First-principles data

We ran DFT-HSE06 on mercury(II) selenide (space group I4/m, No. 87) and found that its theoretical smallest direct gap is 2.07 eV. Experiment gives HgSe (F-43m) a band gap of 0.0 eV (zero-gap material).